Computed values

Compound, Space group, Theory, Result
rhombohedral Pt3Mg4, "R-3m, no. 166", r2SCAN meta-GGA, g(E_F) 0.30 per eV per atom
In2SiO5, Pnnm, r2SCAN meta-GGA, density of states effective mass for electrons 0.35 m₀; effective density of states in the conduction band at room temperature 5.3e+18 per cm³; gap to the next-higher conduction band 2.14 eV; hole eff. mass 4.4 m₀; density-of-states mass m_d* for holes 10 m₀; VB effective density of states at room temperature 7.9e+20 per cm³
triclinic C16H16CuN4O8, "P-1, no. 2", HSE06 hybrid DFT, "theoretical smallest direct band-gap energy E_g,dir 2.44 eV"
monoclinic FeKP2S7, "C2, no. 5", r2SCAN meta-GGA, density of states effective mass for electrons 6.9 m₀; effective density of states in the conduction band at room temperature 4.6e+20 per cm³; gap to the next-higher conduction band in the same spin channel 0.13 eV; hole eff. mass 3.9 m₀; density-of-states mass m_d* for holes 3.7 m₀; VB effective density of states at room temperature 1.8e+20 per cm³
monoclinic W2AlCuO8, "P2/c, no. 13", HSE06 hybrid DFT, "theoretical smallest direct band-gap energy E_g,dir 1.89 eV; theoretical band gap in the presence of spin-orbit coupling 1.68 eV; theoretical min. direct gap (incl. SOC) 1.84 eV"
monoclinic AlCr2V2, "C2/m, no. 12", r2SCAN meta-GGA, V/N 13.8 Å³ per atom
hexagonal GaZnY, "P6_3/mmc, no. 194", r2SCAN meta-GGA, g(E_F) 0.39 per eV per atom
tetragonal InAuPt6, "P4/mmm, no. 123", r2SCAN meta-GGA, avg. Bader charge (Pt) -0.21 e; avg. Bader charge (Au) 0.06 e; avg. Bader charge (In) 1.19 e
RbP7, Pbcm, r²SCAN+rVV10, electron band mass 1.80 m₀
monoclinic GaCaTeO5, "C2/c, no. 15", HSE06 hybrid DFT, theoretical band gap in the presence of spin-orbit coupling 0.00 eV
rhombohedral RhCa3KO6, "R-3c, no. 167", r2SCAN meta-GGA, largest on-site spin moment (sphere-integrated) 0.90 μB; average spin splitting in the highest 1 eV of occupied states 0.011 eV; splitting between spin-up and spin-down bands averaged over the bottom 1 eV of empty states 0.002 eV; energy of the lowest competing magnetic order relative to the lowest altermagnetic order 4.7 meV per magnetic atom
orthorhombic CrInBa2Te5, "Cmc2_1, no. 36", r²SCAN+rVV10, incompressibility 32 GPa
triclinic BGGSe (BaGa2GeSe6), "P1, no. 1", r²SCAN+rVV10, energy separation between the two highest valence bands 0.12 eV
Mn(NH2)2F2, C2/m, r²SCAN+rVV10, formation energy -1.16 eV/atom
orthorhombic PtPd2Sr6, "Pnnm, no. 58", r2SCAN meta-GGA, n(Pd 4d) per atom summed over filled states 9.8; mean energy of the filled palladium 4d states measured from the Fermi level -2.74 eV; n(Pt 5d) per atom summed over filled states 9.6; mean energy of the filled platinum 5d states measured from the Fermi level -2.89 eV
tetragonal RhNi3Y2P4, "P-4m2, no. 115", r2SCAN meta-GGA, g(E_F) 0.37 per eV per atom
triclinic RbPTeO5, "P-1, no. 2", r2SCAN meta-GGA, effective hole mass along a direction 11° from the a axis 1.4 m₀; hole effective mass along a direction 14° from [111] 3.6 m₀; hole effective mass along a direction 4° from [01−1] 12 m₀
orthorhombic MgSrBaP2, "Cmc2_1, no. 36", r²SCAN+rVV10, elastic modulus c11 98.8 GPa; elastic modulus c12 31.7 GPa; elastic modulus c13 26.0 GPa; elastic modulus c22 81.7 GPa; elastic modulus c23 31.8 GPa; elastic modulus c33 59.0 GPa
tetragonal Ni2HfMg, "P4/mmm, no. 123", r2SCAN meta-GGA, Hf quadrupolar coupling constant C_Q (absolute value) 286 MHz; highest pure quadrupole resonance frequency of hafnium 61.3 MHz; principal EFG component V_zz at the Ni site -1.60 ×10²¹ V/m²; η_Q(Ni) 0.00; Ni quadrupolar coupling constant C_Q (absolute value) 6.25 MHz; highest pure quadrupole resonance frequency of nickel 3.12 MHz
tetragonal IrNi2Cr, "I-4m2, no. 119", r2SCAN meta-GGA, magnitude of the Cr spin magnetic moment with spin-orbit coupling 2.26 μB
monoclinic TlRb3Cl6, "P2_1/c, no. 14", r²SCAN+rVV10, formation energy -1.83 eV/atom
tetragonal ZnAgLiF6, "P4_2nm, no. 102", HSE06 hybrid DFT, "theoretical smallest direct band-gap energy E_g,dir 2.77 eV"
monoclinic Sn4Ni3, "C2/m, no. 12", r2SCAN meta-GGA, average Bader volume per Ni atom 13.7 Å3; average Bader volume per Sn atom 20.7 Å3
tetragonal AuAgLaSi2, "I-4m2, no. 119", r2SCAN meta-GGA, V/N 19.6 Å³ per atom